Computed values

| formula | system | functional | remark | result |
|---|---|---|---|---|
| thermal atomic layer deposition of Ir by exposing Ir(111) to (η⁵-C₅H₅)Ir(C₂H₄)₂, HI and H2 in that order | doses: 10 Pa for 2 s then 100 Pa for 10 s then 100 Pa for 10 s, with 5 s purges | a mean-field microkinetic model on optB88-vdW//rev-vdW-DF2 (worse than guessing on published processes) | this model missed its lab check; the model has no sink for the precursor's carbon, so any that stays limits growth; no growth of Ir, with solid C favoured; that may be false, as this functional puts deposition too far uphill | net Ir atom uptake per ALD cycle at 300 °C 0.052 atoms/nm² |
| thermally activated ALD of IrSi using Ir(CH2CHCH2)3/Si2H6 cycles on IrSi(011) terminated by silicon (cell edges b < a < c) | doses: 10 Pa for 2 s then 100 Pa for 10 s, with 5 s purges | a mean-field microkinetic model on r2SCAN+rVV10//rev-vdW-DF2 (worse than guessing on published processes) | this model missed its lab check; growth from the precursor alone may be false; the model has no sink for the precursor's carbon, so any that stays limits growth; unlimited, CVD-like growth from an endless supply of gas, off the film's composition, with solid C favoured | net Ir atom uptake per ALD cycle at 300 °C 3.8 atoms/nm²; net Si atom uptake per ALD cycle at 300 °C 6.3 atoms/nm²; net Ir atom uptake per ALD cycle at 400 °C 52 atoms/nm²; net Si atom uptake per ALD cycle at 400 °C 86 atoms/nm² |